Computed values

1. Ge3Si2C3 in P3m1: GGA-PBE density of states within about 0.2 eV of the Fermi level 0.199 states/eV per atom
2. tetragonal ordered GeTi0.5Zr0.5O3 in P4/mmm: SevenNet-l3i5 (machine-learned potential) bulk modulus 168 GPa
3. RuCo2NiSi8 in R3m: r2SCAN meta-GGA lattice constant a 3.776 Å, lattice constant c 38.35 Å, density 5.283 g/cm³, mean distance to the nearest neighbour 2.295 Å, shortest distance from Si to its first shell of neighbours 2.231 Å, longest distance from Si to its first shell of neighbours 2.720 Å
4. tetragonal tantalum arsenide in I41md, fixed MoAs cell: GGA-PBEsol elastic constant C44 98.34 GPa
5. trigonal AlGa2N3 in P-3m1: DFT-LDA lowest optical phonon at the zone centre (negative if imaginary) 144.1 cm⁻¹
6. trigonal AsBrMnNi in P3m1, under 16 GPa: GGA-PBEsol volume 14 Å³ per atom
7. zinc(II) selenide, uniaxial strain ε = +2.4% along [110]: Stillinger-Weber (force field) energy relative to the unstrained cell 3.240 meV/atom, uniaxial stress, positive in tension 2.000 GPa
8. Fe3NiN in Pm-3m, -0.75% uniaxial strain along [110]: DFT-LDA calculated band gap 0.0 eV